Computed values

Compound & Space group & Case & Functional & Remark & Result \\
\hline
Y4PdNi & C2/c & - & HSE06 & - & calculated E$_g$ 0.00 eV \\
TaNO & I41md & - & r2SCAN & - & unit cell dimension a 3.908 Å; lattice parameter c 10.28 Å \\
Cs2 Se4 Sn2 Sr1 (0 1 0) & C2/m, #12 & 4.2 Å thick & HSE06 & doubtful: the cells may differ in a second way, such as a distortion that only some of them made, so their differences needn't come from the stated change & surface energy γ 0.20 J m-2 \\
Ba2Pd6SnP & R-3m & neutral Sn-on-Pd antisite, 30-atom cell & PBEsol & doubtful: the average over energy may be far from the value at the Fermi level itself, and can even change the other way & electronic density of states near the Fermi level (within about 0.4 eV) 0.425 states/eV per atom \\
B4 Ca1 V1 (11$\bar{2}$0) & P6/mmm, #191 & 4.5 Å thick & BEEF-vdW & - & electronic density of states near the Fermi level (within about 0.2 eV) 0.462 states/eV per atom \\
Al1 In2 Zr1 & I4/mmm, #139 & - & r2SCAN & - & unit cell dimension a 4.139 Å; lattice parameter c 9.634 Å \\
Bi2 Ca2 Cd1 (1 0 0) & Cmc2$_1$, #36 & 7.1 Å thick & LDA & - & E$_{vac}$ − E$_{VBM}$ 4.21 eV \\
YSI & Pmmn & sheet, 2 layers & LDA & - & harmonic mean of the directional hole effective masses 0.410 m0 \\
Ge1 Ni6 Te2 & I4mm, #107 & P replacing Te (8-fold site), site fraction 1/8 & EV93 & - & electronic density of states near the Fermi level (within about 0.4 eV) 0.622 states/eV per atom \\
Ba3 Sn2 Zn2 & C2/m, #12 & Y replacing Ba (8-fold site), site fraction 1/12 & HSE06 & - & electronic density of states near the Fermi level (within about 0.4 eV) 0.490 states/eV per atom \\
Cl4 Mn1 Rb2 & I4/mmm, #139 & Br replacing Cl (next to 1 Mn), site fraction 1/16 & r2SCAN+rVV10 & - & calculated largest eigenvalue gap in the neighborhood of the Fermi level 3.644 eV; calculated gap between the highest occupied and lowest unoccupied levels 3.644 eV \\
B4 Co3 Fe1 & Pm, #6 & - & MS-B86bl & - & electronic density of states near the Fermi level (within about 0.4 eV) 0.476 states/eV per atom; electron spin polarization in an energy window around E$_F$ -22.02 %; largest atomic spin magnetic moment 1.354 Bohr magnetons \\
TiNb4Mo5 & P4/mmm & - & PET-OMAD-S (machine-learned potential) & - & mean atomic volume 16.1 A^3/atom \\
Ni1 Pd1 Sn4 (0 0 1) & P2$_1$/c, #14 & 10.2 Å thick & HSE06 & doubtful: it includes the strain energy of another functional's geometry & surface energy γ 0.46 J m-2 \\
Cd2 Cl6 Mg1 & C2/m, #12 & two-dimensional structure, 3L & rVV10 & - & harmonic mean of the directional hole effective masses 2.459 m0 \\
Cd6 Mg1 Se8 Zn1 & P$\bar{4}$2m, #111 & Sb replacing Se (next to 3 Cd and 1 Mg), site fraction 1/16 & r2SCAN & - & unit cell dimension a 6.027 Å; lattice parameter c 12.35 Å; average bond length at the dopant site (4 nearest neighbors) 2.770 Å; volumetric strain based on volume per atom 1.261 % \\